Formula  Symmetry  Case  Theory  Remark  Highest zone-center phonon frequency [cm-1]
TaMoCo2  Cmmm, #65  +3.6% [001]/[100] shear strain  PBEsol  without LO-TO splitting  265
TaMoCo4  F-43m, #216  -  EAM (force field)  without LO-TO splitting  425
BaB6  Pm-3m  -3.6% biaxial strain in the (110) plane, other dimensions held  PET-OMAD-S+D3(BJ) (machine-learned potential)  without LO-TO splitting  1257
Ru2CoPdSi8  P4mm, #99  -  MACE-MPA-0 (machine-learned potential)  without LO-TO splitting  366